{"compound": "clean W(110)", "system": "surface W atom (bonded to 10 W, and to Cl of the adsorbate; 0.1 Å above the adsorbate-free surface's top heavy atom; one of 2 alike) beside intact adsorbed Si(nPr)Cl3, adsorbate coverage of 0.88 per nm²", "method": "RPBE ΔSCF on r²SCAN+rVV10 geometries", "remark": "its lab check passed, but had no case like this; at best metastable, as a reacted form is lower", "W 4f7/2 BE (vs. E_F, one-point calibration to experiment) [eV]": 31.24, "binding energy offset of the tungsten 4f7/2 photoemission peak from the substrate's own peak [eV]": -0.15}